{"formula": "added hydrogen atom in amorphous Ta36Si14N50", "case": "in one cell, at the highest saddle of the easiest endless path, with nearby atoms Si 1.55, Ta 1.79, N 2.06 Å away", "xc": "r2SCAN", "remark": "a learned potential made the glass", "imaginary vibrational frequency of H in the fixed host (lowest of three modes) [cm⁻¹]": 591, "partial-Hessian vibrational frequency (only the H atom displaced, middle of three modes) [cm-1]": 1412, "highest of the three H vibrational frequencies with host atoms fixed [cm-1]": 2055}
{"formula": "an extra H atom in amorphous Cu50Zr50", "case": "in one cell, at the highest saddle of the easiest endless path, with nearby atoms Zr 1.95, Zr 1.97, Zr 2.00 Å away", "xc": "r2SCAN", "remark": "a learned potential made the glass", "imaginary vibrational frequency of H in the fixed host (lowest of three modes) [cm⁻¹]": 648, "partial-Hessian vibrational frequency (only the H atom displaced, middle of three modes) [cm-1]": 1228, "highest of the three H vibrational frequencies with host atoms fixed [cm-1]": 1657}